| crystal | space group | system | functional | remark | result | measured |
|---|---|---|---|---|---|---|
| β-BiF₃ | - | (010) surface, d_slab = 3.6 Å | PBE+D3 | - | CBM depth below vacuum 4.26 eV | - |
| rutile GeO2 | P42/mnm | (100) surface, 9.0 Å film | PBEsol+D3(BJ) | - | ionisation energy 8.34 eV | - |
| MnP-type PdSi | Pnma | neutral Si vacancy, 32-atom cell | PBEsol | - | density of states within about 0.4 eV of the Fermi energy 0.251 states/eV per atom | - |
| Li4Zn4As3P | P-43m | Si substituting for P, 1 in 4 | PBE | - | substitutional energy 1.51 eV | - |
| PbCdHgSeTe₂ | #8 | - | PET-MAD-S 1.6 (machine-learned potential) | - | maximum phonon frequency at Γ (simulation cell) 174.6 cm^-1 | - |
| WSi₃C₄ | #156 | (112̄0) surface, d_slab = 6.2 Å | PBE | - | surface energy γ 2.24 J m⁻² | - |
| MgCdZn₂O₄ | #1 | neutral zinc-site vacancy (site 1 of 2), 32-atom simulation cell | PBEsol | - | total magnetization of the cell 2 μ_B; maximum site-projected spin moment 0.270 μ_B | - |
| In₃AlSb₂P₂ | #25 | - | PBE | - | volumetric mass density 4.756 g cm⁻³; mean nearest-neighbor separation 2.588 Å; lattice constant a 4.385 Å; lattice parameter b 8.688 Å; unit-cell parameter c 6.204 Å; average distance d_avg from P to the 4 nearest atoms 2.588 Å | - |
| TiCrC₂ | #166 | neutral titanium on the chromium site, 28-atom simulation cell | rSCAN | - | density of states within about 0.4 eV of the Fermi energy 0.485 states/eV per atom | - |
| spinel CdCr₂Se₄ | #227 | - | mBJ | - | net spin moment 0.86 Bohr magnetons per atom | saturation moment per atom = 0.771 μB (spinel, 4 K) |
| AgO₄I | #121 | (110) surface, d_slab = 3.7 Å | HSE06@PBE | - | calculated band gap E_g 2.91 eV | bulk AgO4I (I41/a): band gap = 1.69 eV (direct) |
| antifluorite Mg₂Ge | #225 | (111) surface, d_slab = 11.1 Å | PW91 | - | ionisation energy 3.35 eV | - |
| MnFe₆ | #12 | (100) surface, d_slab = 4.4 Å | PBEsol | - | density of states within about 0.2 eV of the Fermi energy 1.381 states/eV per atom; degree of spin polarisation around E_F -16.67 %; maximum site-projected spin moment 2.897 μ_B | - |
| Ta3Ge2Si4 | C2 | - | PW91 | - | density of states within about 0.2 eV of the Fermi energy 0.379 states/eV per atom | - |
| PtSeTe | #156 | phosphorus replacing tellurium, 1 of 9 replaced | PBE | - | substitutional energy 0.17 eV | - |
| MgPbO2 | P4mm | - | HSE06@PBE | - | calculated lowest direct bandgap 3.241 eV | - |
| ordered Ga₁.₅Al₀.₅O₃ | #8 | neutral oxygen-site vacancy (site 4 of 6), 30-atom simulation cell | PBE | doubtful: the result may have an error that comes from the set-up or the analysis | average outward relaxation of the first-neighbor shell around the defect -0.085 Å | - |
| B₂Al₂P₃As | #38 | - | PET-OMAD-S+D3(BJ) (machine-learned potential) | - | mean atomic volume 15.8 Å³ per atom | - |
| CsRbSe | #129 | (100) surface, d_slab = 11.5 Å | PBEsol | - | mean nearest-neighbor separation 3.428 Å; film thickness (nucleus to nucleus) 9.017 Å; shortest interatomic distance d_min 3.339 Å | - |
| ScAlIn2O6 | Cm | - | MACE-MPA-0 (machine-learned potential) | doubtful: the cell and its end members may not have kept one structure | energy of mixing ΔE_mix (reference states: ScAl₃O₆ and ScIn₃O₆, both in space group Cm) 51.79 meV/atom | - |
| ordered Ge₀.₆₂₅Si₀.₃₇₅ | #156 | neutral germanium-site vacancy (site 3 of 5), Si-rich environment, 32 atoms per supercell | PBE | - | energy of formation 2.25 eV | - |
| TlF-I | - | 2D sheet, 4L | rev-vdW-DF2 | - | ionisation energy 5.81 eV | - |
| δ-WN | - | carbon replacing nitrogen, 1 of 18 replaced | LDA | - | density of states within about 0.4 eV of the Fermi energy 0.477 states/eV per atom | - |
| HfPtSe₂Te₂ | - | neutral tellurium-site vacancy (next to 1 Hf and 2 Pt) in a sheet, 36-atom simulation cell, with respect to the elemental phases | PET-OMat-S (machine-learned potential) | - | energy of formation 1.19 eV | - |